First-principles data

* SrPd5 in P6/mmm, hexagonal: LAK (remark: not checked against measurements) Fermi surface area summed over both spins 28.6 Å⁻², mean Fermi velocity 4.60 ×10⁵ m/s, density of states at the Fermi level 0.880 states/(eV atom)
* clean GaAs (110), reaction PH3(g) → PH2* + H* (dissociative adsorption; PH2 goes to the Ga atom and H to the As atom) at two top atoms that surface each other across a trough (bare Ga and bare As), 1.35 nm² surface cell: RPBE//r2SCAN+rVV10 (remark: not checked against measurements) adsorption energy before reaction (negative if bound) -0.18 eV, reaction energy (from the separated reactants to the product) 0.31 eV
* the gas-phase protolysis RhCl(PF3)2 + N2H4 → Rh(NH2NH)(PF3)2 + HCl: PW6B95-D3(BJ)//ωB97X-D3(BJ) (remark: the same calculation in ωB97M-V missed its lab check on transition metals' reaction enthalpies) reaction enthalpy at 298 K -7.0 kJ/mol
* TaCl5 on the bare tungsten (110) surface, non-dissociative adsorption, θ = 0.88 nm⁻²: r2SCAN+rVV10 (remark: this method missed its lab check; partly dissociated, with a bond stretched by over 18%; at best metastable, as a reacted form is lower in r2SCAN+rVV10) adsorption energy (negative if bound) -4.36 eV
* gas-phase dissociation Mo(NtBu)F2⁻ → MoF2⁻ + NtBu: ωB97M-V//ωB97X-D3(BJ) (remark: not checked against measurements; a ground state's spin is unsure) dissociation energy at 0 K 4.79 eV
* cation-vacancy-compensated O-doped zinc blende Ga0.75Sc0.25N (O on 6.25% of anion sites, vacancies on 2.08% of cation sites), fully relaxed, single Ga35Sc12N45O3 SQS: r2SCAN+rVV10 volume per cation site 24.06 Å³
* PtSi in Pnma, orthorhombic, vacancy-mediated Si self-diffusion jump, 2.86 Å hop along (-0.36, -0.5, -0.17) in fractional coordinates: RPBE (remark: not checked against measurements; the crystal distorts easily, so it may depend on the cell) energy barrier 0.95 eV
* reaction MoF5(NCO)(g) + e⁻ → MoF4(NCO)⁺(g) + F(g) + 2e⁻: ωB97M-V//ωB97X-D3(BJ) (remark: not checked against measurements) thermochemical threshold energy at 0 K 12.87 eV
* an isolated pair of neutral Ar and Ni atoms, lowest electronic state found, relative to the separate atoms: scalar-relativistic PBE0 (remark: not checked against measurements) interaction energy (0.5 Å apart) 966.8 eV, interaction energy (0.6 Å apart) 527.7 eV, interaction energy (0.7 Å apart) 287.7 eV, interaction energy (0.8 Å apart) 165.2 eV, interaction energy (0.9 Å apart) 100.1 eV, interaction energy (1 Å apart) 63.11 eV
* K_i in amorphous InGaZnO4, Fermi energy at midgap: HSE06 on r2SCAN geometries (remark: not checked against measurements; a learned potential made the glass) most stable charge state 1 e
* In,Ta co-doped antipolar orthorhombic Pbca HfO2 with 3.12% In and 3.12% Ta on the cation sites, fully relaxed, single Hf30InTaO64 SQS: r2SCAN+rVV10 effective coordination number of In 6.8, mean bond length of In 2.203 Å, effective coordination number of Hf 6.8, mean bond length of Hf 2.133 Å, effective coordination number of Ta 6.7, mean bond length of Ta 2.049 Å
* non-crystalline In-Zn oxide of metal composition In:Zn = 1:2, O atom (bonded to 1 In and 2 Zn at 1.90 to 2.10 Å), undefected host, quenched structure no. 1: r2SCAN (remark: such values missed their lab check; a learned potential made the glass) quadrupole coupling C_Q of ¹⁷O 3.56 MHz, field-gradient asymmetry η 0.51
* interstitial H in a stack of amorphous Al2O3 between Mo(110) electrodes with 6.2 more O per nm², 6.8 Å from the electrode's outer plane at interface 1, in the amorphous Al2O3, 8.9×10¹³ per cm²: HSE06 (remark: one site in one model) charge state at the electrode's Fermi level -1 e, number of Bader electrons that the electrode gains from the defect -0.47, length of the H atom's shortest bond, to Al 1.59 Å, Bader charge of the H atom -0.74 e
* vanadium on Hf's site in free-standing monolayer 1T-HfSe2: rev-vdW-DF2 most stable charge with Fermi level in mid gap -1 e
* hydroxylated α-cristobalite SiO2(101) (single silanols, 4.9 OH/nm²), band of the bend of OH bonded to Hf (mixed with the torsion of OH bonded to Si; one mode per cell) at the reacting site after the step O-HfCl3* + H2O → O-HfCl2(OH)* + HCl (earlier: HfCl4 binds at O-H and loses Cl as HCl), cell area 1.6 nm²: rev-vdW-DF2 (remark: not checked against measurements; the product may have lower forms) infrared intensity (per cell, field normal to the surface) 18 km/mol
* Hf0.5Zr0.5O2 in the tetragonal P42/nmc structure with Al replacing 6.25% of the cations, charge-balanced by vacancies on 1.56% of the O sites, epitaxially strained to the (111) plane of the polar phase at -2% biaxial strain, in its own lowest-energy orientation, single Hf15Zr15Al2O63 SQS: r2SCAN (remark: the same calculation in r2SCAN+rVV10 missed its lab check; the tetragonal cell is distorted, and is tetragonal only on average) mean static permittivity (at fixed strain) 29.2, static permittivity normal to the film (at fixed strain, with its fourfold axis at about 55° to the film's normal) 23.2, lowest principal static permittivity (at fixed strain) 18.4, middle principal static permittivity (at fixed strain) 25.7, highest principal static permittivity (at fixed strain) 43.3
* Cl-terminated Si(100)-(2×1) (one Cl per dimer atom), surface Cl atom (bonded to Hf of the adsorbate; 0.9 Å below the adsorbate-free surface's top heavy atom) beside reacted Hf(OMe)4 (turned into C4H12Cl2HfO4 (with Cl2 from the slab, on Si)), surface concentration Γ = 0.85 nm⁻²: r2SCAN ΔSCF on r2SCAN+rVV10 geometries (remark: its lab check passed, but had no case like this; other products may be lower) core-level Cl 2p3/2 binding energy (from the vacuum level of the adsorbate-free surface, calibrated to one measured line) 203.48 eV
* beta-Si3N4 in P63/m, C on Si's site, charge +1, spin 1/2, about Cs symmetry, nucleus: N with 3 Si at 1.73 Å, 2.8 Å from the atom with the most spin, mean of 2 alike: PBEsol on HSE06 geometries isotropic ¹⁴N hyperfine coupling a 0.56 MHz, axial ¹⁴N hyperfine coupling b (A∥ = a + 2b) 1.27 MHz, quadrupole coupling eQVzz/h of ¹⁴N -2.12 MHz, net spin on the atom (in its Voronoi cell) 0.020 electrons
* Cu7Cd4As in Pnnm, orthorhombic, structure optimized with r2SCAN, axes chosen so that b > a > c: r2SCAN product ρλ of resistivity and mean free path (constant mean free path, along a) 18.9 ×10⁻¹⁶ Ω m², product ρλ of resistivity and mean free path (constant mean free path, along b) 15.9 ×10⁻¹⁶ Ω m², product ρλ of resistivity and mean free path (constant mean free path, along c) 17.1 ×10⁻¹⁶ Ω m², product ρλ of resistivity and mean free path (constant mean free path, from the conductivity's mean over directions) 17.2 ×10⁻¹⁶ Ω m²
* gas-phase reaction BH2N(CH3)2 → BN(CH3)2 + H2: ωB97M-V//PBE0-D3(BJ) (remark: not checked against measurements) reaction enthalpy at 298 K 302.8 kJ/mol
* non-crystalline In-Ga oxide of metal composition In:Ga = 3:1, O atom (neighbours Ga at 1.86 Å (which has 4 O), In at 2.16 Å (5 O), In at 2.26 Å (6 O); 2.71 Å from the defect) at an O vacancy holding one H (charge -1; as H on metal; the missing O was bonded to 2 In and 2 Ga; nearest metals Ga at 2.0 Å, In at 2.2 Å, In at 2.4 Å, Ga at 2.5 Å and Ga at 3.3 Å): r2SCAN ΔSCF (remark: not checked against measurements; a learned potential made the glass; it may ionize in a larger cell; metals trap two of the electrons, and in HSE06 such forms are almost never as stable as charge +1; includes a lasting rearrangement of the glass; without the cell's charged background, about 0.2 eV higher per unit of positive charge) core-level O 1s binding-energy shift (relative to its element's mean in the defect-free film) 0.47 eV
* intermediate in the aqueous cleavage of the Si-O bond of Si(OSiH3)2(CH3)-OSiH3 (a cluster model of a low-k organosilicate) by H3PO4, 3 further explicit waters, etchant at 1 mol/L, associative path; at this point: adduct: B3LYP-D4/C-PCM Si-O distance (bond to the leaving group) 1.704 Å
* regular carbon-carbon bond close to the polar-face 4H-SiC/SiO2 interface in model 4, 1.1 Å into the 4H-SiC from interface 1, the Si face, (0001), of 4H-SiC against SiO2, total charge 0, reaction: C-C + HCl → C-Cl + H-C: r2SCAN+rVV10 (remark: one path at one site in one model; not checked against measurements) forward barrier 4.39 eV
* fcc Rh(111) / Si-terminated fluorite CoSi2(111) junction, bottom-to-top order, 13:7 surface-cell match, maximum strain 1.3%, 5° twist between close-packed rows of successive crystals: LAK + Landauer transport (remark: the same calculation in r2SCAN missed its lab check on sharp joins of pure metals; an idealized interface) specific resistance 1.91 fΩ m², mean electron reflection probability (incident from the lower Rh) 83.6 %, mean electron reflection probability (incident from the upper CoSi2) 55.7 %, Landauer conductance per area 0.3643 ×10¹⁵ S/m²
* the aqueous reaction HF + SiH2(OH)(SnH3) → SiH2F(OH) + SnH4, undissociated molecules at 1 mol/L in pure water, no explicit solvent: ωB97M-V/C-PCM//B3LYP-D4 (remark: checked against only a few measurements) Gibbs energy of reaction at 25 °C -132.2 kJ/mol
* near-interface Si dangling bond backed by three N, Si3N4 on the polar faces of Al0.25Ga0.75N, 5.1 Å into the amorphous Si3N4 from interface 2, the N face, (000-1), of Al0.25Ga0.75N against Si3N4, total charge 0, reaction: Si• + HF → Si-F + H: HISS (remark: one path at one site in one model; a higher saddle may be missing; more than one step, with one saddle converged; not checked against measurements) energy of the transition state relative to the neutral dangling bond alone and HF in the gas 0.27 eV
* NH3* + Cl* → NH2* + HCl* on Al-terminated Al3Ta(110): harmonic transition-state theory on rev-vdW-DF2 (remark: this method missed its lab check on barriers; a lower minimum lies just before the saddle) log10 of the forward rate constant in s⁻¹ (200 °C, per site at unit coverages) -0.9, log10 of the forward rate constant in s⁻¹ (300 °C, per site at unit coverages) 1.3, log10 of the forward rate constant in s⁻¹ (400 °C, per site at unit coverages) 2.9
* initially clean RuAl(110) after adsorption of 4.0 S atoms per nm², 1.00 nm² surface cell: r2SCAN+rVV10 (remark: r2SCAN+rVV10's magnetism here may be an artefact) mean Bader charge (added S bonded to 1 Al and 2 Ru) -0.75 e, mean S-Ru bond length (added S bonded to 1 Al and 2 Ru) 2.268 Å, mean S-Al bond length (added S bonded to 1 Al and 2 Ru) 2.420 Å
* reaction HfOBr2(g) + e⁻ → HfBr2⁺(g) + O(g) + 2e⁻: r2SCAN-D4//ωB97X-D3(BJ) (remark: not checked against measurements) thermochemical threshold energy at 0 K 14.75 eV
* hydroxylated monoclinic ZrO2(-111), with 4.5 bridging OH per nm², tricarbonyl(trimethylenemethane)ruthenium adsorbed, 1.33 nm² cell: transition-state theory on HSE06-D3(BJ)//r2SCAN+rVV10 (remark: not checked against measurements) Arrhenius activation energy of molecular desorption (250 °C) 0.77 eV, log10 of the rate constant of molecular desorption in s⁻¹ (150 °C) 8.2, log10 of the rate constant of molecular desorption in s⁻¹ (250 °C) 10.0, log10 of the rate constant of molecular desorption in s⁻¹ (350 °C) 11.2, log10 of the rate constant of molecular desorption in s⁻¹ (450 °C) 12.0
* gaseous CoI(CO)2, name: dicarbonyliodocobalt: B2GP-PLYP-D3(BJ)//ωB97X-D3(BJ) (remark: not checked against measurements; a ground state's spin is unsure; an electronic state is unsure) adiabatic ionization energy 9.06 eV
* an isolated pair of neutral B and Rb atoms, lowest electronic state found, relative to the separate atoms: scalar-relativistic LDA (remark: not checked against measurements) interaction energy (0.125 Å apart) 8769.2 eV, interaction energy (0.15 Å apart) 6327.0 eV, interaction energy (0.2 Å apart) 3644.7 eV, interaction energy (0.25 Å apart) 2339.0 eV, interaction energy (0.3 Å apart) 1610.7 eV, interaction energy (0.35 Å apart) 1132.4 eV